First-principles data

PET-OMat-S (machine-learned potential) predicts that Zr5GaSn2 [I4/mcm] (remark: without LO-TO splitting) has a top zone-centre optical mode of 230 cm⁻¹.
MACE-MPA-0 (machine-learned potential) gives MnPt14Sn [P4/mmm] (remark: without LO-TO splitting) a top zone-centre optical mode of 186 cm⁻¹.
SevenNet-0 (machine-learned potential) gives Nb4W2CoCu [R-3m] (remark: without LO-TO splitting) a top zone-centre optical mode of 211 cm⁻¹.
PET-MAD-S 1.6 (machine-learned potential) predicts that LiAg2PSe4 [I-4] (remark: without LO-TO splitting) has a top zone-centre optical mode of 396 cm⁻¹.